Simulation summary

transition-state theory on rev-vdW-DF2//r²SCAN+rVV10 gives the reaction [C7H17NO2Si]H* + Hf(NMe2)4 → [C7H17NO2Si]Hf(NMe2)3* + HNMe2 (Hf(NMe2)4 = tetrakis(dimethylamido)hafnium) at a full inhibitor layer of (3-aminopropyl)triethoxysilane (bound by APTES + H* → SiC7H18NO2* + C2H6O; 1.7 per nm²), less one molecule per cell, on a-HfO2 with a surface OH coverage of 6.7 per nm² (10 Pa gas pressure, 1.19 nm² cell) (remark: not checked against measurements; one patch of a glass that a learned potential made; the reference layer relaxed to a lower form; with estimated vibrations) a lg(k/s⁻¹) for the reaction starting from the adsorbed state, 250 °C of -3.0.

r²SCAN+rVV10 predicts that an inhibitor layer of benzenethiol (bound by PhSH → C6H5S* + ½ H2) on bare W(110) (1.48 nm² cell) (remark: this method missed its lab check on layers' densities and losses) has a reaction energy per added molecule from 0 to 0.7 per nm² of -4.84 eV.

transition-state theory on HSE06-D3(BJ)//r²SCAN+rVV10 predicts that the reaction MoH(C5H5)2* + H2 → MoH2(C5H5)* + CpH on β-Si3N4(0001) with 6.0 OH and 6.0 NH per nm², carrying the product of O-H* + MoCp2H2 → O-MoH(C5H5)2* + H2 (10 Pa gas pressure, 1.50 nm² cell) (remark: not checked against measurements; the slab has a lower form; with estimated vibrations) has a lg(k/s⁻¹) for the reaction starting from the adsorbed state, 250 °C of -10.4.

r²SCAN+rVV10 gives the reaction N-H* + HfCp(NMe2)3 → N-Hf(C5H5)(NMe2)2* + HNMe2 (HfCp(NMe2)3 = (cyclopentadienyl)tris(dimethylamido)hafnium) on NH2-terminated α-cristobalite SiO2(101) (4.9 NH2/nm²) (simulation cell cross-section 1.63 nm²) (remark: the slab has a lower form; the surface is metastable, as it has a lower form) a H–N separation at the saddle point for the bond that forms of 1.36 Å, a Hf–N separation at the saddle point for the bond that forms of 2.47 Å, a d_TS(N–H) of the bond cleaved in the reaction of 1.25 Å, a d_TS(Hf–N) of the bond cleaved in the reaction of 2.27 Å, a lower bound on the imaginary frequency along the reaction coordinate at the transition state of 1077 cm-1 and a zero-point vibrational energy (ZPVE) correction to the transition-state energy vs separated reactants of -0.03 eV.

transition-state theory on rev-vdW-DF2//r²SCAN+rVV10 gives the reaction Ru(tmm)(CO)3 → Ru(tmm)(CO)2* + CO* (Ru(tmm)(CO)3 = tricarbonyl(trimethylenemethane)ruthenium) at a full inhibitor layer of butanethiol (bound by BuSH → C4H9S* + H*; 2.5 per nm²) on bare TiC(100) surface (10 Pa gas pressure, 1.21 nm² cell) (remark: not checked against measurements; an unconfirmed saddle; with estimated vibrations) an Arrhenius E_a of the reaction from the adsorbed state at 250 °C of 0.74 eV, a lg(k/s⁻¹) for the reaction starting from the adsorbed state, 250 °C of 3.6, a log10 of the reverse rate constant in s⁻¹ at 250 °C of 6.9 and a log10 of the gross forward rate per site in s⁻¹ at 250 °C, not corrected for the reverse reaction of -5.8.

rev-vdW-DF2//r²SCAN+rVV10 gives the reaction Si(OH)(OtBu)3 → Si(OtBu)3* + OH* (Si(OH)(OtBu)3 = tris(tert-butoxy)(hydroxy)silane) at a full inhibitor layer of aniline (bound by aniline → C6H6N* + ½ H2; 2.6 per nm²), less one molecule per cell, on clean Mo(110) surface (simulation cell cross-section 1.54 nm²) (remark: not checked against measurements) an adsorbed-product state energy with respect to the isolated reactants of -0.74 eV.

rev-vdW-DF2//r²SCAN+rVV10 predicts that the reaction [C4H9S]* + Co(CO)3(NO) → [C4H9S]Co(CO)2(NO)* + CO at a full inhibitor layer of butanethiol (bound by BuSH → C4H9S* + ½ H2; 5.6 per nm²) on bare TiN(100) (1.78 nm² cell) (remark: not checked against measurements; other bonds change too; the reference layer relaxed to a lower form) has a reaction energy between isolated reactants and isolated products of 2.65 eV.

optB88-vdW//r²SCAN+rVV10 gives bis(acetylacetonato)dicarbonylruthenium adsorbed on hydroxylated monoclinic ZrO2(-111), with 4.5 bridging OH per nm² (1.33 nm² cell) (remark: not checked against measurements; crowded by its periodic images; includes a rearrangement of the surface; the adsorbed molecule has a nearly broken bond) a molecular adsorption energy (negative if bound) of -2.10 eV.

rev-vdW-DF2//r²SCAN+rVV10 predicts that tricarbonyl(trimethylenemethane)ruthenium adsorbed on a full inhibitor layer of benzoic acid (bound by PhCOOH → C7H5O2* + ½ H2; 1.9 per nm²) on bare Ru(0001) (1.57 nm² cell) (remark: not checked against measurements) has a molecular adsorption energy (negative if bound) of -0.53 eV.

rev-vdW-DF2//r²SCAN+rVV10 predicts that the reaction O-[C3H9Si]* + MoCl5 → O-MoCl4* + [C3H9Si]Cl at a full inhibitor layer of (dimethylamino)trimethylsilane (bound by SiMe3(NMe2) + H* → SiC3H9* + C2H7N; 3.3 per nm²), less one molecule per cell, on Si-OH/Ge-H-terminated Si0.5Ge0.5(100), every dimer having OH on its Si and H on its Ge, on alternate sides of the row (simulation cell cross-section 1.22 nm²) (remark: not checked against measurements; an electron may have moved between the precursor and the surface; one random arrangement of the alloy) has a ΔE_TS (vs. separated reactants) of 1.32 eV and an activation barrier relative to the adsorbed state of 2.32 eV.

transition-state theory on HSE06-D3(BJ)//r²SCAN+rVV10 gives the reaction C4H12NOSi* + H2 → C4H13NOSi + H* at a full inhibitor layer of bis(dimethylamino)dimethylsilane (bound by SiMe2(NMe2)2 + H* → SiC4H12N* + C2H7N; 2.8 per nm²) on w-CoO(0001) with a bridging OH density of 5.7 × 10¹⁴ cm⁻² (Co native oxide model) (10 Pa gas pressure, 1.40 nm² cell) (remark: r2SCAN+rVV10 missed its lab check on layers' densities and losses) an Arrhenius E_a of the reaction from the adsorbed state at 250 °C of 0.77 eV, a lg(k/s⁻¹) for the reaction starting from the adsorbed state, 250 °C of 2.0, a log10 of the reverse rate constant in s⁻¹ at 250 °C of 12.7, an Arrhenius activation energy for product desorption into the gas phase at 250 °C of 1.01 eV, a log10 of the desorption rate constant of the gaseous product in s⁻¹ at 250 °C of 10.3 and a lg of the reactive collision probability at the surface at 250 °C of -12.2.

r²SCAN+rVV10 gives the reaction Hf(NMe2)4 → C8H23HfN4* + H* (by C-H scission; Hf(NMe2)4 = tetrakis(dimethylamido)hafnium) at a full inhibitor layer of aniline (bound by aniline → C6H6N* + ½ H2; 3.7 per nm²) on clean Cu(110) surface (simulation cell cross-section 1.08 nm²) a reacting C···H separation at the transition state of 1.85 Å, a reacting H···Cu separation at the transition state of 1.75 Å and a reacting C···Cu separation at the transition state of 2.94 Å.

r²SCAN+rVV10 predicts that the reaction Si-H* + MoCl5 → Si-Cl* + MoHCl4 on Si(100)-(2×1), with one NH2 and one H on each dimer, and every NH2 on the same side of the row (1.18 nm² cell) (remark: not checked against measurements) has an adsorbed-product state energy with respect to the isolated reactants of -0.89 eV, a reaction energy between isolated reactants and isolated products of -0.28 eV and an energy cost of desorbing the volatile by-product of 0.61 eV.